1. wurtzite Al0.67Sc0.33N with Zn on 8.33% of the cation sites and Si on 8.33% of the cation sites, stress-free, one quasi-random Al24Sc16Si4Zn4N48 cell: HSE06 longitudinal sound speed along c at open circuit 8.45 km/s
2. wurtzite GaN with Sc on 16.7% of the cation sites, with the dopants filling whole columns along c, stress-free, Ga40Sc8N48 cell: LDA (remark: not checked against measurements) longitudinal sound speed along c at open circuit 7.66 km/s
3. wurtzite GaN with 50% Gd on the cation sublattice, stress-free, one quasi-random Ga24Gd24N48 cell: r2SCAN+rVV10 (remark: not checked against measurements) longitudinal sound speed along c at open circuit 5.30 km/s
4. wurtzite ZnO with 33.3% Ca on the cation sublattice, stress-free, one quasi-random Zn32Ca16O48 cell: HSE06 (remark: not checked against measurements) longitudinal sound speed along c at open circuit 5.86 km/s
5. wurtzite GaN with 33.3% La on the cation sublattice, (0001) film at -1% biaxial strain, one quasi-random Ga32La16N48 cell: r2SCAN+rVV10 (remark: not checked against measurements) longitudinal sound speed along c at open circuit 5.94 km/s
6. wurtzite AlN with Zn on 8.33% of the cation sites and Hf on 8.33% of the cation sites, (0001) film at 0% biaxial strain, one quasi-random Al40Zn4Hf4N48 cell: r2SCAN+rVV10 (remark: not checked against measurements) longitudinal sound speed along c at open circuit 9.02 km/s
7. wurtzite AlN with 41.7% Gd on the cation sublattice, stress-free, one quasi-random Al28Gd20N48 cell: LDA longitudinal sound speed along c at open circuit 6.24 km/s
8. wurtzite Al0.75Sc0.25N with Ca on 4.17% of the cation sites and Zr on 4.17% of the cation sites, stress-free, one quasi-random Al32Sc12Zr2Ca2N48 cell: PBEsol longitudinal sound speed along c at open circuit 8.50 km/s